DFT results

Q: What does r2SCAN+rVV10 give for the etch step (*Ge)SiF3 + HCl(g) → *GeH + SiClF3(g) (HCl breaking the last Si-Ge back bond) on Ge(111), with one H on each top Ge atom (1.25 nm² cell) (remark: its k-points omit Γ, so the gap may be too wide)?
A: The energy of the highest occupied state of the initial slab, referenced to vacuum is -5.08 eV, the vacuum-aligned LUMO level of the starting slab is -3.59 eV and the position of the slab's highest occupied electronic level after the step and loss of any gaseous product (vacuum level set to zero) is -4.69 eV.

Task: estimate the r2SCAN+rVV10 result for the etch step (*Si)SiF3 + F2(g) → *SiF + SiF4(g) (F2 breaking the last Si-Si back bond; once the site has reacted with 2 HF) on H-terminated Si(110) (one H per surface Si atom) (simulation cell of 1.25 nm²) (remark: its k-points omit Γ, so the gap may be too wide; may include the relief of strain in an etched pit).
Answer: position of the slab's highest occupied electronic level after the step and loss of any gaseous product (vacuum level set to zero) -5.40 eV and lowest unoccupied energy level of the slab relative to vacuum after the reaction step and removal of any gaseous product -3.31 eV